DFT results

We ran r2SCAN on RuSbAs in #31 and found that its static relative permittivity is 33.6.

We ran r2SCAN+U and HSE06 on CaNiPtO4 in #74 and found that its static relative permittivity is 8.7.

When GaPSeS3 in #1 is calculated with r2SCAN, the static relative permittivity is 8.2.

We ran r2SCAN on La10S19 in P42/n and found that its static relative permittivity is 18.2.